Computed values

| Compound | Symmetry | System | Theory | Remark | Result |
|---|---|---|---|---|---|
| RbGaF3 | P1 | neutral Cu interstitial, 30-atom cell | DFT-PBEsol | - | net spin moment of the cell 1 μB; largest spin moment on one atom 0.148 μB |
| ordered Sn0.125Ge0.125Si0.75 | Pmm2, No. 25 | neutral tin monovacancy (V_{Sn}), periodic cell with 32 atoms | LAK | doubtful | net spin moment of the cell 0.074 μB |
| Rb2AsP2 | Fmmm, No. 69 | neutral arsenic monovacancy (V_{As}), periodic cell with 30 atoms | DFT (r2SCAN) | - | net spin moment of the cell 1 μB; largest spin moment on one atom 0.135 μB |
| MgTl2ZnF6 | Fm-3m, No. 225 | substitutional gold on the zinc site (Au_{Zn}), 1 of 4 replaced | TASK | - | net spin moment of the cell 0.982 μB; largest spin moment on one atom 0.699 μB |
| Ti2IrAl3 | P63/mmc, No. 194 | substitutional silver on the iridium site (Ag_{Ir}), 1 of 6 replaced | DFT-PBEsol | doubtful | net spin moment of the cell 3.991 μB |
| YSeF | P63/mmc | Bi substituting for Se, 1 in 18 | DFT-PBEsol | - | net spin moment of the cell 1 μB; largest spin moment on one atom 0.360 μB |
| La2FeCoO6 | R-3, No. 148 | substitutional tin on the cobalt site (Sn_{Co}), 1 of 4 replaced | DFT (r2SCAN) | doubtful | net spin moment of the cell 19 μB |
| TiSi2-type RuAl2 | - | substitutional strontium on the ruthenium site (Sr_{Ru}), 1 of 8 replaced | r2SCAN+D3(BJ)-ATM | doubtful | net spin moment of the cell 0.150 μB; largest spin moment on one atom 0.015 μB |
| AgInTe2 | I-42d | Hf substituting for In, 1 in 8 | DFT (LDA) | doubtful: the moment doesn't fit the electron count, so bands are partly filled on this k-mesh | net spin moment of the cell 0.739 μB; largest spin moment on one atom 0.241 μB |
| SrSbO2Cl | Cmcm, No. 63 | neutral antimony monovacancy (V_{Sb}), periodic cell with 30 atoms | DFT (r2SCAN) | - | net spin moment of the cell 1 μB; largest spin moment on one atom 0.127 μB |
| Ni2GeO4 | Fd-3m | Br substituting for O, 1 in 16 | WC | - | net spin moment of the cell 15.04 μB; largest spin moment on one atom 1.550 μB |
| MoOCl4 | I4, No. 79 | substitutional phosphorus on the oxygen site (P_{O}), 1 of 4 replaced | r2SCAN+rVV10 | - | net spin moment of the cell 1 μB; largest spin moment on one atom 0.276 μB |
| MgPt3O8 | R-3m, No. 166 | neutral copper interstitial (Cu_{i}), periodic cell with 48 atoms | DFT (LDA) | doubtful | net spin moment of the cell 0.078 μB; largest spin moment on one atom 0.004 μB |
| CaCoS2O8 | C2/m, No. 12 | neutral oxygen monovacancy (V_{O}) (site 2 of 3), periodic cell with 36 atoms | r2SCAN+rVV10 | - | net spin moment of the cell 9 μB; largest spin moment on one atom 2.653 μB |
| Sc2MnTiO6 | R3, No. 146 | substitutional vanadium on the titanium site, 1 of 4 replaced | r2SCAN+rVV10 | - | net spin moment of the cell 21 μB; largest spin moment on one atom 4.199 μB |
| FeVO4 | I-4m2, No. 119 | substitutional zirconium on the vanadium site (Zr_{V}), 1 of 4 replaced | EV93 | doubtful | net spin moment of the cell 0.013 μB; largest spin moment on one atom 3.637 μB |
| hexagonal GdInO3 | - | substitutional germanium on the indium site (Ge_{In}), 1 of 6 replaced | DFT (r2SCAN) | doubtful | net spin moment of the cell 41.94 μB; largest spin moment on one atom 6.749 μB |
| Rb2AgCuBr4Cl2 | I4/mmm, No. 139 | substitutional sulfur on the chlorine site (S_{Cl}), 1 of 8 replaced | DFT (r2SCAN) | doubtful: the moment doesn't fit the electron count, so bands are partly filled on this k-mesh | net spin moment of the cell 1.594 μB; largest spin moment on one atom 0.619 μB |
| PbZr3O7 | P21/m, No. 11 | substitutional phosphorus on the oxygen site (P_{O}) (site 6 of 7), 1 of 28 replaced | BLYP | - | net spin moment of the cell 1.003 μB; largest spin moment on one atom 0.289 μB |
| ordered AlP0.5As0.5 | P3m1, No. 156 | neutral phosphorus monovacancy (V_{P}) (site 2 of 4), periodic cell with 64 atoms | DFT-PBEsol | doubtful: the moment doesn't fit the electron count, so bands are partly filled on this k-mesh | net spin moment of the cell 0.556 μB; largest spin moment on one atom 0.046 μB |
| Fr2LuAgBr6 | I4/mmm, No. 139 | substitutional sulfur on the bromine site (S_{Br}), 1 of 18 replaced | DFT (r2SCAN) | - | net spin moment of the cell 1 μB; largest spin moment on one atom 0.578 μB |
| MnVP2O8F2 | P-1, No. 2 | neutral antisite manganese on the phosphorus sublattice (Mn_{P}), periodic cell with 28 atoms | DFT-PBEsol | - | net spin moment of the cell 10 μB; largest spin moment on one atom 3.242 μB |
| In3N2P | Cc, No. 9 | substitutional germanium on the phosphorus site (Ge_{P}), 1 of 6 replaced | hybrid DFT (HSE06) | doubtful | net spin moment of the cell 0.000 μB; largest spin moment on one atom 0.000 μB |
| Si2CN4 | Pc, No. 7 | substitutional tellurium on the nitrogen site (Te_{N}) (3-fold site), 1 of 16 replaced | MS-PBEl | - | net spin moment of the cell 1 μB; largest spin moment on one atom 0.241 μB |